{"compound": "gas-phase ligand-exchange reaction MoCl₄ + Al(C₂H₅)₃ → Mo(C₂H₅)Cl₃ + Al(C₂H₅)₂Cl", "method": "ωB97X-D3(BJ)", "bond length r(Mo–Cl) (reactant 1, reacting bond) [Å]": 2.22, "MBO of the reacting Mo–Cl bond in reactant 1": 1.12, "first reactant's Hirshfeld charge on molybdenum [e]": 0.61, "reacting Al-C bond distance in reactant 2 [Å]": 1.96, "Mayer bond index for the Al-C bond that reacts in the second reactant": 1.03, "Hirshfeld charge of the aluminum atom in the second reactant [e]": 0.57}
{"compound": "gas-phase insertion reaction of SiF₂ with MoOCl₃ giving MoO(SiClF₂)Cl₂", "method": "ωB97X-D3(BJ)", "Mo···Cl distance for the cleaved bond in the product [Å]": 3.69, "MBO(Mo···Cl) for the cleaved bond in the product": 0.05, "new Mo–Si bond length in the product [Å]": 2.47, "MBO of the newly formed Mo–Si bond in the product": 0.97, "new Si–Cl bond length in the product [Å]": 2.02, "MBO of the newly formed Si–Cl bond in the product": 1.22}
{"compound": "reactant complex of the gas-phase ligand exchange MoCl5 + Al(N(CH3)2)3 → Mo(N(CH3)2)Cl4 + Al(N(CH3)2)2Cl", "system": "doublet", "method": "ωB97X-D3(BJ)", "d(Mo–Cl) for the bond broken by the reaction [Å]": 2.33, "MBO(Mo–Cl) for the bond broken during the reaction": 0.95, "d(Al–N) for the bond broken by the reaction [Å]": 1.79, "MBO(Al–N) for the bond broken during the reaction": 1.09, "d(Mo–N) for the bond formed by the reaction [Å]": 3.91, "bond order (Mayer) of the Mo–N bond formed on going from reactants to products": 0.00}
{"compound": "exit-channel complex of the gas-phase MoO₂Cl₂ + In(CH₃)₃ → MoO₂(CH₃)Cl + In(CH₃)₂Cl ligand exchange", "system": "singlet", "method": "ωB97X-D3(BJ)", "d(Mo–Cl) for the bond broken by the reaction [Å]": 2.70, "MBO(Mo–Cl) for the bond broken during the reaction": 0.53, "d(In–C) for the bond broken by the reaction [Å]": 4.34, "MBO(In–C) for the bond broken during the reaction": 0.00, "d(Mo–C) for the bond formed by the reaction [Å]": 2.11, "bond order (Mayer) of the Mo–C bond formed on going from reactants to products": 1.10}